First-principles data

- N5Nb4Ta in C2/m, No. 12, under 15 GPa pressure: PBEsol mean density of states in a window of roughly ±0.2 eV centred on E_F 0.391 states/eV per atom
- Sr3As4 in Fdd2: WC calculated E_g (direct) 0.848 eV
- Pb2SSe, freestanding sheet: r²SCAN CBM depth below vacuum 2.72 eV
- HgBa2CuO4 in P4/mmm, +3% biaxial strain in the (001) plane: r²SCAN V/N 18.9 Å3/atom